First-principles data

Calculations on an O atom (bonded to 2 Si at 1.59 to 1.60 Å with an angle of 162°; 3.4 Å from the defect's centre; 1.9 Å into the amorphous SiO2 from the interface at the C face (000-1) of 4H-SiC) at a C dangling bond (backed by three Si) with added F (charge 0; at the interface at the C face (000-1) of 4H-SiC) in a stack of 4H-SiC/SiO$_{2}$ heterostructure formed on the polar faces (model no. 3) with r2SCAN ΔSCF on HSE06 geometries (remark: atoms' shifts narrowly missed their lab check; one small model of the interface) yield an O 1s BE shift (reference: mean peak position inside the amorphous SiO$_{2}$, defect absent) of -0.32 eV.
With r2SCAN, we obtain for V_O + F near the interface of a-SiO$_{2}$ on a-InGaZnO$_{4}$ (5.6 Å into the amorphous SiO2 from interface 1) (remark: one site in one model; not checked against measurements) a F binding energy at fixed charge state q = +1 (free-atom reference, positive = bound) of 7.06 eV, a binding energy of F relative to a free F atom (positive if bound), Fermi level at the VBM of amorphous InGaZnO$_{4}$ of 4.64 eV, a binding energy of F relative to a free F atom (positive if bound), Fermi level at midgap of amorphous InGaZnO$_{4}$ of 5.39 eV and an energy gain on capture of a free F atom (positive if bound), Fermi level at the a-InGaZnO$_{4}$ conduction band minimum of 6.15 eV.
Calculations on the reaction RuCp2 → C10H9Ru* + H* (by C-H scission; RuCp2 = bis(cyclopentadienyl)ruthenium) at a full inhibitor layer of acetic acid (bound by AcOH → C2H3O2* + ½ H2; 7.6 per nm²), less one molecule per cell, on bare Ru(0001) (1.57 nm² cell, gas at 10 Pa) with transition-state theory on rev-vdW-DF2//r2SCAN+rVV10 (remark: not checked against measurements; assumes that the H is carried off; with estimated vibrations) yield a log₁₀ of the net reaction rate per surface site (s⁻¹) at 150 °C, side reactions ignored of -29.1, a log₁₀ of the net reaction rate per surface site (s⁻¹) at 250 °C, side reactions ignored of -23.7 and a log₁₀ of the net reaction rate per surface site (s⁻¹) at 350 °C, side reactions ignored of -19.9.
Calculations on the elementary step SiCl$_{2}$* → SiCl* + Cl* on the Ni-terminated (100) surface of δ-Ni$_{2}$Si (axes b < a < c) with harmonic transition-state theory on RPBE//rev-vdW-DF2 yield a log₁₀ of the forward rate constant k$_{f}$ (s⁻¹) at 200 °C of 11.7, a log₁₀ of the forward rate constant k$_{f}$ (s⁻¹) at 300 °C of 11.9, a log₁₀ of the forward rate constant k$_{f}$ (s⁻¹) at 400 °C of 12.0, a log10 of the reverse reaction rate per site in s⁻¹ at unit coverages and 300 °C of 8.6 and a log10 of the reactive sticking coefficient at 300 °C of 0.0.
Calculations on SiH2Cl adsorbed on Si-terminated NbSi2(10-12) with optB88-vdW//rev-vdW-DF2 (remark: the same calculation in rev-vdW-DF2 missed its lab check) yield a ΔE$_{f}$ (vs. SiH$_{4}$(g), HCl(g), H$_{2}$(g)) of -1.60 eV.
With PBEsol on rescaled r2SCAN geometries, we obtain for O migration by the interstitial mechanism in Ti5Si3 in P63/mcm (remark: not checked against measurements) a migration energy for three-dimensional diffusion excluding zero-point energy of 4.68 eV and a ZPE-corrected 3D migration barrier (ZPE from r2SCAN) of 4.67 eV.
Calculations on the gas-phase dissociative electron attachment e⁻ + SiBr(NMe2)3 → SiBr(NMe2)2⁻ + NMe2 with PBE0-D3(BJ)//ωB97X-D3(BJ) (remark: not checked against measurements) yield a thermodynamic energy threshold E$_{thr}$ at 0 K of 2.30 eV.
Calculations on H$_{2}$_ad → 2 H_ad on Mo(321) with a preadsorbed Si layer of 16.2 atoms nm⁻² (1.11 nm² cell) with r2SCAN+rVV10//rev-vdW-DF2 (remark: the same calculation in rev-vdW-DF2 missed its lab check on clean surfaces' barriers; it binds differently on the clean surface) yield a coverage-induced shift of the transition-state energy from its clean-surface value, both relative to the gas phase of 1.10 eV.
Calculations on the reaction [WOF$_{5}$]⁻ + H$_{2}$O ⇌ [WOF$_{5}$(OH)]²⁻ + H⁺ in aqueous solution with PBE0-D3(BJ)/SMD//B3LYP-D4 with no outer waters and a literature proton hydration energy (remark: the same calculation in ωB97M-V/SMD missed its lab check; the method's mean absolute error on like measurements is 4.1 log units) yield a pKa value at 25 °C of 14.5.
Calculations on the reaction Al-O + H2O → Al-OH + H-O of one molecule with one Al-O bond in Al$_{2}$O$_{3}$ glass (at one 1.78 Å bond picked as typical, with the attacked Al bonded to 5 O, and the leaving O to 3 Al at angles of 129° and 136° to the bond, before the molecule comes) with r2SCAN+rVV10 (remark: a learned potential made the glass) yield a net charge on the attacked Al by Bader partitioning of 2.51 e and a net Bader charge on the departing O of -1.66 e.
Calculations on orthorhombic vanadium(V) fluoride in Pnma, #62 with rev-vdW-DF2 (remark: not checked against measurements; has imaginary modes) yield a free energy of formation at 200 °C from solid vanadium and F$_{2}$ gas at 1 bar, with harmonic phonons of -2.452 eV/atom, a free energy of formation at 300 °C from solid vanadium and F$_{2}$ gas at 1 bar, with harmonic phonons of -2.388 eV/atom and a free energy of formation at 400 °C from solid vanadium and F$_{2}$ gas at 1 bar, with harmonic phonons of -2.325 eV/atom.
Calculations on orthorhombic Na$_{2}$In in C222$_{1}$, #20 (r2SCAN structure, axes a < c < b) with r2SCAN + spin-orbit coupling + Boltzmann transport with a constant mean free path (remark: the same calculation in r2SCAN missed its lab check; its Fermi surface is small, so slight doping could change this greatly) yield an ordinary low-field Hall coefficient R$_{H}$ for B ∥ a at 295 K (negative for electrons) of -77.2 ×10⁻¹⁰ m³/C, an ordinary Hall effect (OHE) coefficient in a weak b-axis magnetic field at 295 K (negative for electrons) of -212 ×10⁻¹⁰ m³/C, a 295 K low-field ordinary Hall coefficient (B along c, electrons negative, holes positive) of -344 ×10⁻¹⁰ m³/C and a low-field ordinary Hall constant at 295 K, averaged over field directions (positive if hole-like) of -211 ×10⁻¹⁰ m³/C.
With PBEsol ΔSCF on r2SCAN geometries, we obtain for Sb on Si's site next to interstitial N in diamond cubic Si in Fd-3m (charge 0, atom: Sb with 4 Si at 2.54 to 2.78 Å, part of the defect) (remark: such values missed their lab check, which had only other elements; one k-point can split like atoms by about 0.3 eV) a ΔE$_{B}$(Sb 3d) relative to Sb_Si (q = +1) of -0.86 eV.
Calculations on amorphous In-Ga-Sn-Zn oxide (In:Ga:Sn:Zn = 2:1:1:2) with r2SCAN (remark: a learned potential made the glass; not checked against measurements) yield a proportion of Ga atoms with CN = 4 of 57 %, a proportion of Ga atoms with CN = 5 of 42 % and a proportion of Ga atoms with CN = 6 of 2 %.
With HSE06, we obtain for wurtzite-structure Ga$_{0.75}$Sc$_{0.25}$N with 8.33% of its cation sites occupied by La (stress-free, one quasi-random Ga32Sc12La4N48 cell, single domain) (remark: not checked against measurements) an elastic tensor component C$_{11}$ of 257 GPa, an elastic tensor component C$_{12}$ of 133 GPa, an elastic tensor component C$_{13}$ of 111 GPa, an elastic tensor component C$_{33}$ of 228 GPa and an elastic tensor component C$_{44}$ of 70 GPa.
With rev-vdW-DF2, we obtain for adsorbed Al(C$_{2}$H$_{5}$)$_{3}$Cl on Al/Ni-terminated NiAl(110) a net Bader charge of the adsorbate of -0.79 e, a work function change upon adsorption at one adsorbate per 0.94 nm² of -0.43 eV and a largest harmonic frequency of the adsorbed species of 2995 1/cm.